Computed values

amorphous HfO2 on an amorphous SiO2 substrate, O atom (bonded to 3 Hf at 2.05 to 2.37 Å; 5.3 Å from the defect's centre; 2.5 Å into the amorphous HfO2 from the interface) at interstitial H (charge -1; 1.8 Å into the amorphous SiO2 from the interface) in a stack; HSE06 ΔSCF (remark: atoms' shifts narrowly missed their lab check; one small model of the interface); O 1s core-level shift relative to the same atom in the defect-free structure -0.14 eV
bare CoSi2(111), ending in a Si-Co-Si trilayer, F atom (bonded to Si of the surface; one of 3 alike) of reacted SF4 (split into FS (on Co and Si) and 3 × F (on Si)), coverage 0.91 per nm²; RPBE ΔSCF on r²SCAN+rVV10 geometries (remark: not checked against measurements; other products may be lower); ΔEB(F 1s) + Φ(adsorbate-free surface), relative to the average over 4 F bonded to S in gaseous SF4 -3.84 eV
an O vacancy with added H and OH near the interface of SiO2 on Si(001) (model 3), 5.6 Å into the amorphous SiO2 from interface 1; r2SCAN meta-GGA (remark: one site in one model; this method missed its lab check); relaxed O-H bond length, charge 0 0.962 Å; harmonic O-H stretch frequency at charge 0 3801 1/cm; anharmonically corrected O-H stretching frequency, q = 0 3622 1/cm; harmonic O-D bond-stretching wavenumber, charge state q = 0 2767 1/cm; ν_anh(O-D), charge 0 2672 1/cm
O-covered Mo(110) (2×1, 0.5 ML, threefold hollows), band of the symmetric Mo-N stretch of NH2 bonded to two Mo (one mode per cell) at the reacting site after the step NH3 → NH2* + H* (NH3 dissociates at a bond to H), A_cell = 1.1 nm²; DFT (PBEsol) (remark: such values missed their lab check in r2SCAN+rVV10; the product may have lower forms); band position (harmonic approximation) 524 1/cm